Compound & Symmetry & System & Method & Remark & Result \\
\hline
monoclinic ordered Al1.5Ga0.5Se2Te0.5S0.5 & Pm & - & evGW0@PBEsol & - & calculated bandgap energy 3.2 eV \\
monoclinic Y2GeO5 & C2/c & Ge-site Cu, substituted fraction x = 1/4 & DD-r2SCANH & - & calculated HOMO-LUMO energy gap ΔEHL 3.441 eV; M_tot per cell 3 μB; largest local magnetic moment (spin contribution) 1.114 μB \\
orthorhombic CdS (0 1 0) surface & Pmmn & 19.1 Å thin film & DFT-r2SCAN & - & surface energy 0.3 J/m² \\
tetragonal Y4CS3 & I4/mmm & - & DFT-r2SCAN & - & average DOS within approximately ±0.2 eV of the Fermi level 0.294 states/eV per atom \\
tetragonal HfGeTe (1 0 0) surface & P4/nmm & 9.6 Å thin film & DFT-PBEsol & - & vacuum work function 4.4 eV \\
TiMo7N8 & P-6m2 & - & BLYP & doubtful: it includes the strain energy of another functional's geometry & ΔHf -0.7 eV/atom \\
trigonal Sn5Te7 & P-3m1 & Sn-site Bi (site 2 of 3), substituted fraction x = 1/15 & DFT-r2SCAN & - & average DOS within approximately ±0.4 eV of the Fermi level 0.468 states/eV per atom \\
monoclinic ordered In0.4Al0.6P0.4As0.6 & C2 & - & TM & doubtful & CBM effective mass 0.34 m0 \\
monoclinic Rb2ThSnS4 & P2/m & neutral S-site vacancy (next to 1 Sn and 2 Th), 32-atom supercell, referenced to the pure elements & r2SCAN+SOC & - & formation energy E_f 4.4 eV \\
α-ThSi2-type CaSi2 & - & Ca-site Cd, substituted fraction x = 1/18 & DFT-r2SCAN & - & average DOS within approximately ±0.4 eV of the Fermi level 0.280 states/eV per atom \\
Nb3TeCl7 & - & sheet & DFT (LDA) & - & calculated widest band gap in the vicinity of the Fermi level 0.745 eV; calculated HOMO-LUMO energy gap ΔEHL 0.745 eV \\
orthorhombic PdAu3 & Pmm2 & neutral Pd antisite on the Au site (site 2 of 3), 32 atoms per supercell & r2SCAN+D3(BJ) & - & average DOS within approximately ±0.4 eV of the Fermi level 0.356 states/eV per atom \\
Ga3B2NP4 & R3m & - & DFT-PBEsol & - & lowest q = 0 optical phonon frequency ν_opt (minus sign if imaginary) 67.77 cm-1 \\
hexagonal Mg6MnGa2 & P-62m & - & DFT (LDA) & not the ground state & total magnetic moment per atom 0.3 μ_B/atom \\
orthorhombic SrCaHgP2 (1 0 0) surface & Cmc21 & 8.5 Å thin film & vdW-DF3-opt1 & - & IP 4.1 eV \\
cubic LaYZnAl & F-43m & neutral La-site vacancy, 32 atoms per supercell & DFT-PBEsol & - & average DOS within approximately ±0.4 eV of the Fermi level 0.814 states/eV per atom \\